First-principles data

Crystal	System	Method	Remark	Desorption energy of the gaseous product [eV]
hydroxylated α-quartz SiO2(10-10) with 7.6 vicinal silanols nm⁻²	etch step (*O)SiF3 + HF(g) → *OH + SiF4(g) (HF breaking the last Si-O back bond, with a neighbouring group of the surface as the proton's relay; once the site has reacted with 2 HF), simulation cell of 1.31 nm²	HSE06-D3(BJ)//r²SCAN+rVV10 with a ωB97M-V cluster correction	not checked against measurements; a better way to the gas may need less; other bonds change too	0.33
H-terminated Ge(100)-(2×1) with one H per dimer atom	reaction Ge-H* + SiH(NMe2)3 → Ge-SiH(NMe2)2* + HNMe2 (ligand exchange on a hydrogen-ended surface), A = 1.28 nm² per surface cell	rev-vdW-DF2//r²SCAN+rVV10	not checked against measurements; includes a rearrangement after desorption	-0.10
β-Si3N4(0001) functionalized with 6.0 NH2 and 6.0 NH per square nanometer	reaction N-H* + As(NMe2)3 → N-As(NMe2)2* + HNMe2 (first ligand exchange), in-plane supercell area of 1.50 nm²	rev-vdW-DF2//r²SCAN+rVV10	not checked against measurements; includes a rearrangement after desorption	-0.93
hydroxylated α-Al2O3(0001), with 5.1 terminal OH and 5.1 bridging OH per nm²	reaction O-H* + GaMe3 → O-GaMe2* + CH4 (first ligand exchange), in-plane supercell area of 1.37 nm²	rev-vdW-DF2//r²SCAN+rVV10	not checked against measurements; includes a rearrangement after desorption	-0.05
(110)-oriented silicon in which every top surface atom carries one H atom	etch step (*Si)(*SiH)2Si• + Br2(g) → (*Si)(*SiH)2SiBr + Br(g) (the dangling bond taking Br from Br2), simulation cell of 1.25 nm²	HSE06-D3(BJ)//r²SCAN+rVV10 with a CCSD(T) cluster correction	not checked against measurements	0.27
hydrogen-passivated Si0.5Ge0.5(100)-2×1 surface with a single H bonded to every dimer atom	etch step (*Ge)2(*SiH)Ge• + Br2(g) → (*Ge)2(*SiH)GeBr + Br(g) (the dangling bond taking Br from Br2), simulation cell of 1.22 nm²	RPBE//r²SCAN+rVV10	not checked against measurements; one random arrangement of the alloy; other bonds change too; the by-product is still bonded	0.58